DFT results

[r²SCAN] TlNb₃O₈ (P2₁/m): ρ = 5.28 g cm⁻³, decomposition energy ΔE_d (compound minus competing phases) = 6 meV/atom, E_coh = 6.34 eV per atom
[r²SCAN] Ag37Bi2 (P-3): formation energy = 0.0 eV per atom
[r2SCAN+rVV10] Sr₂CuGa₂As₃ (P6̄m2): theoretical E_g = 0.0 eV
[r²SCAN] ZnAl2O4 spinel (Fd-3m): elastic shear modulus = 110 GPa, E-modulus = 281 GPa; vs observed: shear modulus 95.1 GPa (gahnite, Voigt-Reuss-Hill average, Brillouin scattering), Young's modulus 242 GPa (spinel, ceramic, fully dense)
[r²SCAN] CoNi₂Si₆ (P3̄m1): V/N = 13 Å³ per atom
[r²SCAN] CoFe₃N₄ (P4̄3m): formation energy = -0.1 eV per atom
[r²SCAN] inverse spinel MgGa2O4 (Imma): magnetization M = 0.0 μB per atom
[r²SCAN] HfWNi6 (P63/mmc): ρ = 12.27 g cm⁻³, E_coh = 5.47 eV per atom, Fermi-level density of states = 0.857 per eV per atom